DFT results

Compound & Case & experimental value & Functional & Remark & Result \\
\hline
Y substituting for Pt at the PtSi(110)/Si(111) interface & sheet concentration of 1.3×10¹⁴ atoms/cm² & - & HSE06 & another sort of site lies lower; a lone dopant may differ; an idealized interface; the same calculation in r2SCAN failed its lab check & electron barrier 0.40 eV; hole barrier 0.75 eV \\
cubic Co₂MnSi(111) on a trigonal TiS₂(0001) substrate & - & - & r²SCAN+rVV10 with HSE06 band edges & this method failed a lab check: a barrier's change between two metals on one substrate & electron barrier 0.23 eV; hole barrier 0.38 eV \\
P63/mmc RhTe(10-11) on Cmcm La3TaO7(110) & - & - & r²SCAN+rVV10 with HSE06 band edges & this method failed a lab check: a barrier's change between two metals on one substrate & electron barrier 2.62 eV; hole barrier 2.31 eV \\
1T'-MoTe₂(001) on a tetragonal TeO₂(101) substrate & - & - & r²SCAN+rVV10 with HSE06 band edges & this method failed a lab check: a barrier's change between two metals on one substrate & electron barrier 1.73 eV; hole barrier 2.40 eV \\
CuZn(110)–4H-structured SiC(101̄0) interface & - & - & r²SCAN+rVV10 with HSE06 band edges & - & electron barrier 1.76 eV \\
Si(100)–BaSi interface, with Ga segregation & - & - & r²SCAN with HSE06 band edges & this method failed its lab check & electron barrier 0.52 eV; hole barrier 0.60 eV \\
cubic ZrRu(100) on a ferroelectric orthorhombic HfO₂(100) substrate & - & - & r²SCAN+rVV10 with HSE06 band edges & this method failed a lab check: a barrier's change between two metals on one substrate & electron barrier 1.24 eV; hole barrier 4.80 eV \\
N-terminated diamond(100)–ZrSi interface & - & - & r²SCAN with HSE06 band edges & this method failed its lab check & electron barrier 3.78 eV; hole barrier 1.51 eV \\
3C-SiC(100)–Sc₂Sb interface & - & - & r²SCAN with HSE06 band edges & this method failed its lab check & electron barrier 0.16 eV; hole barrier 2.06 eV \\
Si(111)–Gd₅Si₃ interface, with Mo segregation & - & - & r²SCAN with HSE06 band edges & this method failed its lab check; 4f levels left out & electron barrier 0.28 eV; hole barrier 0.84 eV \\
hexagonal Pt₂B(0001) on a scheelite-type CaZnF₄(101) substrate & - & - & r²SCAN+rVV10 with HSE06 band edges & this method failed a lab check: a barrier's change between two metals on one substrate & electron barrier 3.15 eV; hole barrier 4.67 eV \\
cubic Fe(100) on a grossite CaAl₄O₇(100) substrate & - & - & r²SCAN+rVV10 with HSE06 band edges & this method failed a lab check: a barrier's change between two metals on one substrate & electron barrier 1.46 eV; hole barrier 4.41 eV \\
Fm-3m ThSe(100) on P42/mnm SnO2(100) & - & - & r²SCAN+rVV10 with HSE06 band edges & this method failed a lab check: a barrier's change between two metals on one substrate & electron barrier -0.76 eV; hole barrier 3.61 eV \\
trigonal Ti₃O(0001) on a rhombohedral SnSb₂Te₄(0001) substrate & - & - & r²SCAN+rVV10 with HSE06 band edges & this method failed a lab check: a barrier's change between two metals on one substrate & electron barrier -0.29 eV; hole barrier 0.51 eV \\
tetragonal Nb₅Te₄(110) on an orthorhombic InS(010) substrate & - & - & r²SCAN+rVV10 with HSE06 band edges & this method failed a lab check: a barrier's change between two metals on one substrate & electron barrier 0.56 eV; hole barrier 1.33 eV \\
diamond(111)–Ta₂B interface & - & - & r²SCAN with HSE06 band edges & this method failed its lab check & electron barrier 4.11 eV; hole barrier 1.19 eV \\
AlGaN₂(0001)–YGa interface & - & - & r²SCAN with HSE06 band edges & this method failed its lab check & electron barrier 0.97 eV; hole barrier 3.21 eV \\
6H-SiC(0001)–Tb interface & - & Tb on SiC (3C): Schottky barrier for electrons 0.35 eV (n-type, as-deposited contact) & r²SCAN with HSE06 band edges & this method failed its lab check; 4f levels left out & electron barrier 0.83 eV; hole barrier 2.08 eV \\
AlB2-type YSi₂(112̄0) on a rhombohedral Al₂O₃(0001) substrate & - & - & r²SCAN+rVV10 with HSE06 band edges & this method failed a lab check: a barrier's change between two metals on one substrate & electron barrier 4.34 eV; hole barrier 3.86 eV \\
marcasite-type CuSe₂(010) on a trigonal Sm₂O₂S(011̄1) substrate & - & - & r²SCAN+rVV10 with HSE06 band edges & this method failed a lab check: a barrier's change between two metals on one substrate; 4f levels left out & electron barrier 3.15 eV; hole barrier 0.78 eV \\
O-terminated diamond(100)–TaSn₂ interface & - & - & r²SCAN with HSE06 band edges & this method failed its lab check & electron barrier 3.36 eV; hole barrier 1.94 eV \\
cubic LaPt₂(111) on an orthorhombic Te₂SO₇(110) substrate & - & - & r²SCAN+rVV10 with HSE06 band edges & this method failed a lab check: a barrier's change between two metals on one substrate & electron barrier 0.78 eV; hole barrier 4.04 eV \\
cubic YZn(110) on a pyrochlore La₂Zr₂O₇(110) substrate & - & - & r²SCAN+rVV10 with HSE06 band edges & this method failed a lab check: a barrier's change between two metals on one substrate & electron barrier 1.24 eV; hole barrier 4.30 eV \\
4H-SiC(0001̄)–Ni₂Si interface & - & Ni2Si on SiC (4H): Schottky barrier for electrons 1.2 eV (low-doped n-type), Schottky barrier for holes 0.75 eV (1e+20 carriers per cm³, annealed ohmic contact, Al-implanted p-type (Al concentration given), thermionic field emission fit, contact resistivity vs temperature) & r²SCAN with HSE06 band edges & this method failed its lab check & electron barrier 1.18 eV; hole barrier 1.95 eV \\